## a single In adatom on Rh(111)
transition-state theory on r2SCAN+rVV10 with PBEsol's prefactor results
remark: this method missed its lab check on barriers; the slab's magnetism may be an artefact
surface-diffusion hop rate per path, lowest-barrier direction, 25 °C: 5.2e+10 s⁻¹

## isolated Mn(ads) on biaxially strained Au(111) (ε = −3%, compressive)
transition-state theory on PBEsol with r2SCAN+rVV10's prefactor results
remark: not checked against measurements; the adatom is metastable, as it's lower once it enters or rearranges the surface; only a scale, as the barrier is under 3 kT
surface-diffusion hop rate per path, lowest-barrier direction, 25 °C: 2e+11 s⁻¹
surface-diffusion hop rate per path, lowest-barrier direction, 100 °C: 3.2e+11 s⁻¹
surface-diffusion hop rate per path, lowest-barrier direction, 250 °C: 5.7e+11 s⁻¹
surface-diffusion hop rate per path, lowest-barrier direction, 400 °C: 7.8e+11 s⁻¹